Crystal & Case & Functional & Remark & Distance from O to the nearest surface Cu atom [Å] & Longest adsorbate–surface O–Cu bond [Å] & Δz above the uppermost heavy atom of the adsorbate-free surface [Å] \\
\hline
clean Cu(111) & O atom (bonded to 3 Cu of the surface) of the adsorbed product of the step RuO4 → RuO3* + O*, coverage 1.14 per nm² & r2SCAN+rVV10 & the product may have lower forms & 1.86 & 1.87 & 1.2 \\